r2SCAN predicts that an In atom (bonded to 6 O; 3.59 Å from the defect) at an O vacancy (charge 0; the missing O was bonded to 2 In and 1 Ga; nearest metals In at 1.7 Å, In at 1.8 Å, Ga at 2.2 Å, Ga at 2.9 Å and In at 3.4 Å) in InGaZnO4 in a low-density amorphous state at 5.24 g/cm³ (remark: such values missed their lab check, which had only other elements; a learned potential made the glass; the sign means little, as η is near 1) has a QCC C_Q for In-115 of 232 MHz and an asymmetry parameter of the nuclear quadrupole interaction of 0.90.